{"formula": "RuSiY", "sg": "#129", "xc": "HSE06 hybrid DFT", "remark": "doubtful: it includes the strain energy of another functional's geometry", "E_f [eV/atom]": -1.0}
{"formula": "Al8CuMoTa", "sg": "#8", "case": "neutral antisite Cu on the Al sublattice (next to 7 Al, 3 Cu and 2 Mo), periodic cell with 33 atoms", "xc": "HSE06 hybrid DFT", "remark": "doubtful: the average over energy may be far from the value at the Fermi level itself, and can even change the other way", "electronic DOS in a window of about ±0.4 eV centered on the Fermi energy [states/eV per atom]": 0.197}